Computed values

zinc-blende BP (F-43m), interstitial Co by r²SCAN => QTAIM charge of the Co atom with the defect in the +1 charge state 0.47 e, QTAIM charge of the Co atom with the defect in the 0 charge state 0.28 e, QTAIM charge of the Co atom with the defect in the -1 charge state 0.12 e
sinoite (Si2ON2), Co interstitial (Co_i) by r²SCAN => QTAIM charge of the Co atom with the defect in the +2 charge state 1.29 e, QTAIM charge of the Co atom with the defect in the +1 charge state 0.75 e, QTAIM charge of the Co atom with the defect in the 0 charge state 0.23 e, QTAIM charge of the Co atom with the defect in the -2 charge state -0.59 e, QTAIM charge of the Co atom with the defect in the -3 charge state -0.84 e